Computed values

Compound  Symmetry  Case  Functional  Volume per atom [Å^3/atom]
In₄AlPSb₄  R3m  -  PET-OMAD-S (machine-learned potential)  31.5
CrCo  Pnma  at 5 GPa  MEAM (force field)  11.0